Simulation summary

formula, space group, case, theory, remark, result
IGZO, P2/m, "Zn–vacancy defect pair (Zn_Ga–V_Ga), chemically ordered alloy", r²SCAN, the host may rearrange around Zn_Ga–v_Ga(-1); the host may rearrange around v_Ga(0); v_Ga can rearrange into a lower defect, "E_bind (Zn_Ga⁻ + V_Ga⁰ → (Zn_Ga-V_Ga)⁻, energy released on pairing) 0.26 eV"
m-zirconia, -, Cl–Hf defect pair (Cl_O–Hf_Zr), PBE0, -, "E_bind (Cl_O⁺ + Hf_Zr⁰ → (Cl_O-Hf_Zr)⁺, energy released on pairing) 0.00 eV; E_bind (Cl_O⁰ + Hf_Zr⁰ → (Cl_O-Hf_Zr)⁰, energy released on pairing) 0.00 eV; E_bind (Cl_O⁻ + Hf_Zr⁰ → (Cl_O-Hf_Zr)⁻, energy released on pairing) 0.00 eV"
beta-Ga2O3, C2/m, In on Ga's site next to Zn on Ga's site, r²SCAN, -, "E_bind (In_Ga⁰ + Zn_Ga⁺ → (In_Ga-Zn_Ga)⁺, energy released on pairing) -0.03 eV; E_bind (In_Ga⁰ + Zn_Ga⁰ → (In_Ga-Zn_Ga)⁰, energy released on pairing) -0.01 eV; E_bind (In_Ga⁰ + Zn_Ga⁻ → (In_Ga-Zn_Ga)⁻, energy released on pairing) 0.01 eV"
bixbyite indium oxide, Ia-3, Ge–Zn defect pair (Ge_In–Zn_In), HSE, the host may rearrange around Zn_In(+1), "E_bind (Fermi level at the host's own trapped hole's level, energy released on pairing) -0.29 eV"